First-principles data

When Br substituting for S in CdZn3SeSTe2 [Cm] (1 in 4) is calculated with GGA-PBE, the lattice parameter a is 8.617 angstrom, the unit-cell parameter b is 8.614 angstrom, the unit cell dimension c is 6.023 angstrom, the ⟨d$_{NN}$⟩ (dopant site, 4-fold coordination) is 2.893 angstrom and the ΔV/V (per-atom volumes) is 3.437 %.